{"formula": "AlMoF6", "sg": "C2/m", "xc": "r2SCAN+U", "volume [Å³/atom]": 12}
{"formula": "CsNaLa3F11", "sg": "P1", "xc": "DFT (PBE)", "density [g/cm³]": 4.46, "cohesive energy [eV/atom]": 5.44}
{"formula": "ZnSiAsP", "sg": "I2₁2₁2₁", "xc": "r2SCAN+rVV10", "density [g/cm³]": 4.15, "energy above competing phases [meV/atom]": 8, "cohesive energy [eV/atom]": 3.60}
{"formula": "CdI2-type PtO₂", "case": "compare: structure", "xc": "PBEsol against the same structure", "energy in PBEsol above the lower structure in its try's report [meV per atom]": 41}
{"formula": "As₂O₂Cl₆", "sg": "C2/m", "xc": "r2SCAN+rVV10", "density [g/cm³]": 2.66, "energy above competing phases [meV/atom]": 20, "cohesive energy [eV/atom]": 2.79}
{"formula": "CaTl₂Pb₂", "sg": "C2/m", "xc": "r2SCAN+rVV10", "net moment [μB/atom]": 0.0}
{"formula": "RbLi₃TiS₄", "sg": "P-43m", "xc": "r2SCANh", "volume [Å³/atom]": 27}
{"formula": "K₂SiH₆", "sg": "Fm-3m", "xc": "DFT (PBE)", "density [g/cm³]": 1.54, "energy above competing phases [meV/atom]": -55, "cohesive energy [eV/atom]": 2.39}
{"formula": "monoclinic Rb₂KScF₆", "xc": "HSE06 hybrid DFT", "net moment [μB/atom]": 0.0}
{"formula": "Co₂F₇", "sg": "Cmcm", "xc": "r2SCAN+U", "density [g/cm³]": 3.66, "energy above competing phases [meV/atom]": 41}
{"formula": "Rh₃Hg₄Tl₂", "sg": "I4/mcm", "xc": "r2SCAN meta-GGA", "density [g/cm³]": 13.11, "energy above competing phases [meV/atom]": 4, "cohesive energy [eV/atom]": 2.53, "states at Fermi level [per eV per atom]": 0.39}
{"formula": "Ba3Pt3F16", "sg": "P-1", "xc": "evGW0", "calculated band gap [eV]": 5.7}
{"formula": "UPdAs", "sg": "P6₃/mmc", "xc": "r2SCAN meta-GGA", "volume [Å³/atom]": 21}
{"formula": "CsRb₃O₂", "sg": "P-4m2", "xc": "HSE06 hybrid DFT", "calculated least direct gap [eV]": 2.81}
{"formula": "Mo₂O₃", "sg": "R-3c", "xc": "r2SCAN+U", "largest atomic moment [μB]": 1.70, "magnetisation [T]": 0.00}
{"formula": "Li₂MnGeO₄", "sg": "Pmn2₁", "xc": "r2SCAN meta-GGA", "calculated band gap [eV]": 2.4}
{"formula": "RbPtP", "sg": "P6₃/mmc", "xc": "r2SCAN+rVV10", "volume [Å³/atom]": 25}
{"formula": "Li₃NiF₅", "sg": "Cm", "xc": "r2SCAN+U", "calculated band gap [eV]": 5.3}
{"formula": "Co₁₃Ni₁₀B₆", "sg": "Fm-3m", "xc": "r2SCAN meta-GGA", "volume [Å³/atom]": 10}
{"formula": "YRhSi", "sg": "P4/nmm", "xc": "r2SCAN+rVV10", "net moment [μB/atom]": 0.1}
{"formula": "CaLaAsTe", "sg": "P3m1", "xc": "DFT (PBE)", "density [g/cm³]": 4.95, "energy above competing phases [meV/atom]": 160, "cohesive energy [eV/atom]": 4.33}
{"formula": "K₂MgCrF₆", "sg": "P4/mmm", "xc": "PBE+U", "energy of formation [eV/atom]": -3.2}
{"formula": "NaAgS", "sg": "P4/nmm", "xc": "r2SCAN meta-GGA", "volume [Å³/atom]": 21}
{"formula": "Rb₂Eu₂OTe₂", "sg": "I4/mmm", "xc": "r2SCAN+U, with Eu²⁺ and U = 5 eV", "position of the lowest empty 4f level by r2SCAN+U [eV]": 10.8, "position of the highest filled 4f level by r2SCAN+U [eV]": 0.7}